Calculated properties

| compound | space group | method | Sommerfeld coefficient γ (r2SCAN, SOC-corrected where applicable) [mJ/(mol K²)] |
|---|---|---|---|
| Ca3AgAl3Ge2 | P-62m | r2SCAN with the coupling to phonons | 3.85 |